Q: What does r2SCAN+rVV10 give for CsNdMgTe3 [Cmcm]?
A: The nearest neighbours (Mg–Te) is 2.76 Å, the nearest neighbours (Nd–Te) is 3.19 Å and the nearest neighbours (Cs–Te) is 3.82 Å.

Q: What does DFT-r2SCAN give for orthorhombic Ni6SiZn5 [Immm]?
A: The nearest neighbours (Ni–Si) is 2.36 Å and the nearest neighbours (Ni–Zn) is 2.44 Å.